DFT results

Calculations on the surface reaction MoCl5_ads → MoCl4_ads + Cl_ads on Mo(110) with 5.3 × 10¹⁴ cm⁻² of preadsorbed Cl (1.12 nm² surface supercell) with harmonic transition-state theory on RPBE//rev-vdW-DF2 (remark: the layer rearranges into a higher form than its reference, and a lower one may exist; the barrier may be too low, as DFT didn't follow the whole path) yield a log10 of the reaction probability per collision from the gas (300 °C, if the layer doesn't block it) of 0.0.
With harmonic transition-state theory on rev-vdW-DF2, we obtain for the reaction Ru(EtCp)(dmpd)* → Ru(CH3C(CH)CHC(CH2)CH3)(EtCp)* + H* on Ru(0001) precovered with 0.6 (EtCp) per nm² (1.59 nm² cell, dmpd: 2,4-dimethylpentadienyl) (remark: this method missed its lab check on clean surfaces' barriers; any barrier to entering the layer is left out; may be too fast, as any rise to the separated fragments isn't counted) a log10 of the reaction probability per collision from the gas (300 °C, if the layer doesn't block it) of 0.0.